{"formula": "zinc-blende CdTe", "sg": "F-43m", "case": "Mn on Cd's site", "xc": "HSE", "remark": "this method missed its lab check", "only thermodynamically stable charge state [e]": 0.00}
{"formula": "luzonite Ga0.75Al0.25As", "sg": "P-43m, cubic", "case": "Sb replacing As, alloy with an ordered atomic arrangement", "xc": "DD-RSH-CAM", "only thermodynamically stable charge state [e]": 0.00}